Simulation summary

Task: estimate the PBEsol result for the band of the O-H stretch of OH bonded to Si (the lower in wavenumber of 2 such; one mode per cell) at the reacting site after the step O-SiMe3* + Si2Cl6 → O-Si(SiCl3)Cl2* + SiMe3Cl (earlier: SiMe3(NMe2) binds at O-H and loses NMe2 as HNMe2; SiCl3 = trichlorosilyl) on α-cristobalite SiO$_2$(101) surface with 4.9 single silanol groups per nm² (cell area 1.6 nm²) (remark: not checked against measurements; the product may have lower forms; rough, from few k-points).
Answer: IR intensity per cell summed over both in-plane directions 200 km/mol